C3H3IO2 [Cmce, no. 64], external pressure of 1.5 GPa / vdW-DF-cx / computed Eg^dir 2.443 eV